CuAu-ordered CuInTe₂ (P-4m2, No. 115) | HSE06 + SOC | undoped conductivity over relaxation time (300 K): 4.4e-06 ×10¹⁸ per Ω m s | undoped conductivity over relaxation time (600 K): 0.0075 ×10¹⁸ per Ω m s | undoped conductivity over relaxation time (900 K): 0.12 ×10¹⁸ per Ω m s